Simulation summary

[DFT (PBEsol)] Cs3NaS [Pm-3m]: calculated electronic band gap = 0.29 eV
[r2SCAN meta-GGA] NaAgIn2S4 [I-4] (remark: without LO-TO splitting): highest Γ-point phonon frequency = 329 cm^-1
[r2SCAN meta-GGA] Cd7S2Se3Te2 [R3m]: average volume per atom = 29.5 Å³/atom
[r2SCAN+D3(BJ)] V2W2O11 [R-3m]: average volume per atom = 13.8 Å³/atom
[DFT (PBEsol)] In4GaAsSb4 [Imm2], (001) biaxial strain, ε = +2.4% (remark: without LO-TO splitting): highest Γ-point phonon frequency = 197 cm^-1
[r2SCAN+SOC] Hf2ZrGa3 [Cmmm], (001) biaxial strain, ε = +2.25%: near-Fermi-level density of states (DOS, window half-width ≈ 0.2 eV) = 0.650 states/eV per atom, strain energy per atom = 10.20 meV atom⁻¹, mean in-plane normal stress in the tension-positive convention = 3.884 GPa
[AM05] Mn6InGaC2 [Fm-3m], +2% uniaxial strain along [001]: near-Fermi-level density of states (DOS, window half-width ≈ 0.2 eV) = 1.035 states/eV per atom, DOS spin polarization near EF = -11.96 %, largest single-site spin moment (m_max) = 2.876 Bohr magnetons
[DFT-LDA] Au4SnSb [P4/mmm]: near-Fermi-level density of states (DOS, window half-width ≈ 0.2 eV) = 0.324 states/eV per atom